Computed values

According to rev-vdW-DF2, the surface reaction CH₃OH* → CH₃O* + H* over Rh(211) in the presence of 1.7 adsorbed acac groups per nm² (1.78 nm² cell, acac: acetylacetonate) (remark: this method missed its lab check on clean surfaces' barriers; the barrier may be too high, as the path starts above the reactants' lowest state) has an activation barrier from the adsorbed reactant of 0.84 eV and a reverse activation barrier from the separately adsorbed products of 1.11 eV.
At the r2SCAN+rVV10//rev-vdW-DF2 level, the reaction CH3CH(CH3)OH* → CH3CH(CH2)OH* + H* on Ru(0001) precovered with 1.3 dmbd per nm² (1.59 nm² cell, dmbd: 2,3-dimethylbutadiene) (remark: the same calculation in rev-vdW-DF2 missed its lab check on clean surfaces' barriers) shows an activation barrier from the adsorbed reactant of 0.73 eV.